Calculated properties

When a Nb substitutional in Si (most stable configuration of each charge state) is calculated with HSE06, the minimum principal component of the elastic dipole tensor, charge state +1, Fermi level at the valence band maximum (positive for expansion) is -10.7 eV, the middle eigenvalue of the elastic dipole tensor, charge state +1, EF at the valence band maximum (positive for lattice expansion) is 5.5 eV and the elastic dipole tensor, max. principal value (q = +1, EF at VBM, > 0 for expansion) is 5.5 eV.
When Zn on Al's site next to interstitial H in wurtzite AlN (space group P63mc) (in its lowest form at each charge) is calculated with r2SCAN (remark: not checked against measurements), the lowest eigenvalue of the elastic dipole tensor in charge state 0 (positive for lattice expansion) is 9.1 eV, the second-largest principal component of the elastic dipole tensor for charge state 0 (positive if the defect expands the lattice) is 9.1 eV and the largest principal value of the elastic dipole tensor in charge state 0 (positive for lattice expansion) is 13.1 eV.